First-principles data

crystal, symmetry, method, remark, result
SrMgPCl, "P3m1, #156", LDA (VWN), -, hole conductivity effective mass (directional harmonic mean) 0.515 m0
GaAl2BSb4, Pmm2, r2SCAN, doubtful: the gap is so narrow that the bands may be inverted, hole conductivity effective mass (directional harmonic mean) 0.124 m0
ZnCdHgAsI3, Pm, BEEF-vdW, -, hole conductivity effective mass (directional harmonic mean) 0.345 m0; mixing enthalpy with respect to Pm Cd2HgAsI3 and Pm Zn2HgAsI3 -1.018 meV per atom
Mg2Pb5S4Se3, "R3m, #160", BEEF-vdW, -, hole conductivity effective mass (directional harmonic mean) 0.203 m0
Cs4BeP2, "R-3m, #166", r2SCAN, -, hole conductivity effective mass (directional harmonic mean) 1.305 m0
Ag2Zn2In2Se3S3, "P1, #1", PBEsol, doubtful: the gap is so narrow that the bands may be inverted, hole conductivity effective mass (directional harmonic mean) 0.949 m0
MgCdGe2P4, "I-4, #82", r2SCAN, -, hole conductivity effective mass (directional harmonic mean) 0.288 m0; arithmetic mean of the Voigt and Reuss shear moduli 37.49 GPa; E_Hill 96.11 GPa; C11 113.0 GPa; C12 53.56 GPa
MgCd4SSe4, Imm2, PBEsol, -, hole conductivity effective mass (directional harmonic mean) 0.250 m0; arithmetic mean of the Voigt and Reuss shear moduli 15.73 GPa; E_Hill 42.93 GPa; ν_VRH 0.364; longitudinal sound speed in the polycrystalline material 3.816 km s⁻¹
InSeO3F, P21/m, r2SCAN, -, hole conductivity effective mass (directional harmonic mean) 1.522 m0
RbAgMgCl4, I4mm, PBEsol, -, hole conductivity effective mass (directional harmonic mean) 2.461 m0
Hg2Cd3S4Se, "R3m, #160", mBEEF, -, hole conductivity effective mass (directional harmonic mean) 0.202 m0
RaPdO3, "P63mc, #186", TM, -, hole conductivity effective mass (directional harmonic mean) 1.810 m0
BaY2O4, "Fd-3m, #227", OFR2, -, hole conductivity effective mass (directional harmonic mean) 1.439 m0
BaCa3MgTe5, "Cm, #8", BEEF-vdW, -, hole conductivity effective mass (directional harmonic mean) 0.375 m0
Li2CdSiSe2Te2, "Fmm2, #42", PBEsol, doubtful, hole conductivity effective mass (directional harmonic mean) 0.667 m0
Pd3PtAg2S6, "P-3m1, #164", r2SCAN, doubtful, hole conductivity effective mass (directional harmonic mean) 0.848 m0
K2Mg2PAs, P4mm, r2SCAN, doubtful, hole conductivity effective mass (directional harmonic mean) 0.726 m0
LaHgAsO, "P4/nmm, #129", r²SCAN+rVV10, -, hole conductivity effective mass (directional harmonic mean) 0.294 m0
SnGe8Si3, "Pmm2, #25", r²SCAN+SOC, doubtful: the gap is so narrow that the bands may be inverted, hole conductivity effective mass (directional harmonic mean) 0.091 m0
Rb4AuBr2Cl, "P2/m, #10", LDA, doubtful, hole conductivity effective mass (directional harmonic mean) 1.454 m0
ZnScGaSe3Te, P1, r2SCAN, doubtful, hole conductivity effective mass (directional harmonic mean) 1.627 m0
PbLaO2Br, "I4mm, #107", TASK, -, hole conductivity effective mass (directional harmonic mean) 2.527 m0
CaSiF6, "R-3, #148", r²SCAN+D3(BJ)-ATM, doubtful, hole conductivity effective mass (directional harmonic mean) 7.845 m0
AgZn2AlS4, I-42m, MGGAC, doubtful, hole conductivity effective mass (directional harmonic mean) 0.973 m0
AgGaP2Se5S, "P1, #1", rVV10, doubtful: the gap is so narrow that the bands may be inverted, hole conductivity effective mass (directional harmonic mean) 0.655 m0
KNaHgTe2, "I-4m2, #119", MS2, -, hole conductivity effective mass (directional harmonic mean) 0.163 m0
NaSbW2O8, "I-4, #82", MS-B86bl, -, hole conductivity effective mass (directional harmonic mean) 1.253 m0
GaPSe4, P-42c, LDA, -, hole conductivity effective mass (directional harmonic mean) 0.995 m0
Cs4Sn4Br5Cl7, "Pm, #6", AM05, -, hole conductivity effective mass (directional harmonic mean) 1.560 m0
CaMg3H4As4, "P2, #3", r2SCAN, doubtful: it relaxed to a cell whose proportions differ from the given one's by over 8%, hole conductivity effective mass (directional harmonic mean) 0.390 m0; arithmetic mean of the Voigt and Reuss shear moduli 13.35 GPa; E_Hill 34.53 GPa; ν_VRH 0.293; longitudinal sound speed in the polycrystalline material 3.927 km s⁻¹
HfSe2Br2, "C2/m, #12", r²SCAN+D3(BJ)-ATM, doubtful, hole conductivity effective mass (directional harmonic mean) 1.638 m0
SrMg2Se3, "Immm, #71", r2SCAN, -, hole conductivity effective mass (directional harmonic mean) 0.429 m0